Computed values

Hf3ZrSe8 (space group R-3m) | v2-sregTM | electron effective mass 0.41 m_0
6H-FeBaO3 (space group P63/mmc, No. 194), Cd-for-Fe substitution (site 2 of 2), 1 out of 6 | DFT-PBEsol | ΔE_sub 2.91 eV
YTaN2 (yttrium tantalum nitride) (space group R-3m, No. 166), La-for-Y substitution, 1 out of 7 | hybrid DFT (HSE06) | ΔE_sub 1.26 eV
Pd2CuIn4 (space group R-3m), (10-11) surface, 3.6 Å film | DFT (r2SCAN) | mean nearest-neighbour distance 2.642 Å | vertical distance between the film's topmost and bottommost nuclei 1.965 Å | minimum distance between any two atoms 2.620 Å
La4GeBiTe2 (space group P2/m, No. 10), Hf-for-La substitution (next to 1 Bi, 2 Ge and 3 Te), 1 out of 16 | hybrid DFT (HSE06) | electronic DOS in a window of about ±0.4 eV centered on the Fermi energy 0.308 states/eV per atom
Zr-Ni-Pt compound Zr2NiPt (space group Pmc21, No. 26) | DFT (r2SCAN) | formation energy from the elements -0.82 eV atom⁻¹
In6Ga2PtO8 (space group Fm-3m), Co substituting for In, 1 in 12 | DFT (r2SCAN) | calculated gap between the highest occupied and lowest unoccupied levels 0.051 eV
SnCsF2Br (space group Cm, No. 8) | HSE12s (remark: doubtful) | electron effective mass 0.57 m_0
Nb3Si5C8 (space group P3m1, No. 156) | hybrid DFT (HSE06) | electronic DOS in a window of about ±0.4 eV centered on the Fermi energy 0.250 states/eV per atom
Ti3Se4 (titanium selenide) (space group P63/m, No. 176), Re-for-Ti substitution, 1 out of 12 | r2SCAN+rVV10 | electronic DOS in a window of about ±0.4 eV centered on the Fermi energy 0.590 states/eV per atom
Zr2AgSe4 (space group I41/amd), Ti substituting for Zr, 1 in 8 | MVS | electronic DOS in a window of about ±0.4 eV centered on the Fermi energy 0.435 states/eV per atom | spin polarization near the Fermi level 19.39 % | M_tot per cell 2.028 μ_B | maximum site-projected spin moment 0.992 μ_B
MgRuRhSi (space group F-43m), Sn substituting for Si, 1 in 8 | rev-vdW-DF2 (remark: doubtful: it includes the strain energy of another functional's geometry) | ΔE_sub 1.66 eV
SnPb6Se2Te5 (space group I4mm, No. 107), As-for-Te substitution (site 1 of 5), x_As = 10% | DFT (r2SCAN) | a 4.515 Å | unit-cell parameter c 44.76 Å | mean distance between the dopant and its 6 nearest neighbours 3.117 Å | change in cell volume per atom -2.327 %
HgZn5Se4Te2 (space group P31m, No. 157) | DFT (r2SCAN) | density ρ 5.921 g/cm³ | mean nearest-neighbour distance 2.503 Å | a 7.204 Å | unit-cell parameter c 6.854 Å | mean bond length at the Hg site for 4-fold coordination 2.697 Å | mean bond length at the Zn site for 4-fold coordination 2.530 Å
ordered Ga0.6Al0.4As0.5P0.3Sb0.2 (space group C2, No. 5) | DFT (LDA) (remark: doubtful: it includes the strain energy of another functional's geometry) | ΔH_mix relative to Ga3Al2P4Sb (Imm2) and Ga3Al2As4Sb (Imm2) 3.298 meV/atom
Co-Al compound CoAl12 (space group Im-3, No. 204), (001) surface plane, d_slab = 11.1 Å | DFT (r2SCAN) | mean nearest-neighbour distance 2.619 Å | vertical distance between the film's topmost and bottommost nuclei 10.10 Å | minimum distance between any two atoms 2.492 Å
CuPt-ordered GaP0.5As0.5 (space group R3m, No. 160), (11-20) surface plane, d_slab = 7.8 Å | DFT-PBEsol | ionisation energy 5.15 eV
ScFeSi (scandium iron silicide) (space group P-62m, No. 189) | DFT (LDA) (remark: doubtful) | formation energy from the elements -0.75 eV atom⁻¹
ordered Hf0.5Zr0.5B2 (space group P6/mmm, No. 191), (11-20) surface plane, d_slab = 9.4 Å | DFT-PBEsol | electronic DOS in a window of about ±0.2 eV centered on the Fermi energy 0.457 states/eV per atom
Pb4MgS5 (lead magnesium sulfide) (space group I4, No. 79) | PET-MAD-S 1.6 (machine-learned potential) | formation energy from the elements -0.87 eV atom⁻¹
Mg2Cd3Se3Te2 (space group R3m) | hybrid DFT (HSE06) | calculated smallest direct gap 1.238 eV
Rb2PtTe2 (space group C2/m), Li substituting for Pt, 1 in 7 | r2SCAN+rVV10 (remark: doubtful) | M_tot per cell 1 μ_B
Mn-Cu-Ga compound MnCuGa (space group P63/mmc, No. 194) | DFT (LDA) (remark: doubtful: it includes the strain energy of another functional's geometry) | formation energy from the elements 0.08 eV atom⁻¹
RhPt2B (rhodium platinum boride) (space group Pmmn, No. 59) | SevenNet-l3i5 (machine-learned potential) | formation energy from the elements -0.21 eV atom⁻¹
GaAl2P3 (gallium aluminum phosphide) (space group P63mc, No. 186), neutral P vacancy defect (next to 4 Al), 36-atom supercell, referenced to the pure elements | hybrid DFT (HSE06) (remark: doubtful: it includes the strain energy of another functional's geometry) | defect formation enthalpy ΔH_f 4.73 eV
Fe5Al2Si (iron aluminum silicide) (space group Fmmm, No. 69), In-for-Si substitution, 1 out of 4 | DFT-PBEsol | maximum site-projected spin moment 2.134 μ_B
Cs-Rb-Tl-Bi compound CsRbTlBi (space group Imm2, No. 44), (010) surface plane, d_slab = 9.4 Å | DFT-PBEsol | work function 2.33 eV
MnSnIn4S8 (manganese tin indium sulfide) (space group R3m, No. 160), neutral Sn-on-S antisite defect (next to 3 In and 1 Sn), supercell of 28 atoms | DFT-PBEsol (remark: not the ground state) | mean outward relaxation of the nearest neighbours around the defect 0.152 Å | largest displacement magnitude among host-lattice atoms 0.448 Å
Co-Ag-Al compound Co2Ag5Al (space group P4mm, No. 99) | DFT-PBEsol | electronic DOS in a window of about ±0.4 eV centered on the Fermi energy 0.761 states/eV per atom | spin polarization near the Fermi level -36.71 % | maximum site-projected spin moment 1.728 μ_B
Sc4TiN5 (space group I4/mmm), neutral Sc vacancy (site 2 of 2), 50-atom cell | DFT (r2SCAN) | electronic DOS in a window of about ±0.4 eV centered on the Fermi energy 0.093 states/eV per atom
Mg-Ru-Sn compound Mg2RuSn (space group P63/mmc, No. 194) | OFR2 (remark: doubtful: the average over energy may be far from the value at the Fermi level itself, and can even change the other way) | electronic DOS in a window of about ±0.4 eV centered on the Fermi energy 0.605 states/eV per atom
NbS2H (space group R3m, No. 160), 2D form, layer number N = 1 | HSE06+D3 | calculated smallest direct gap 3.652 eV